DFT results

Crystal	Case	Theory	Remark	Result
oxygen vacancy (V_O) close to the interface between amorphous HfO2 and amorphous SiO2	0.3 Å into the amorphous HfO2 from interface 1	HSE06	one site in one model; a metastable level; a lower structure may be missing; this method missed its lab check	defect level (+2/+1) above EV of a-HfO2 3.99 eV
interstitial H near the interface of amorphous HfO2 on amorphous Al2O3	1.4 Å into the amorphous Al2O3 from interface 2, bonded to 1 O at charge +1, bonded to 2 Hf at charge -1	TASK	one site in one model; a metastable level in HSE06; the H stays a proton, with its electrons on the stack's own atoms; not converged with the cell's size; its depth differs with its charge; the same calculation in HSE06 missed its lab check	defect level (0/-1) above EV of a-HfO2 1.26 eV